{"formula": "ordered Sn₀.₇₅Ge₀.₂₅S", "sg": "No. 8", "xc": "rev-vdW-DF2", "remark": "doubtful: the gap is so narrow that the bands may be inverted", "mean electron effective mass [electron masses]": 0.29}
{"formula": "ScYN₂", "sg": "No. 156", "xc": "PBEsol", "mean electron effective mass [electron masses]": 0.67}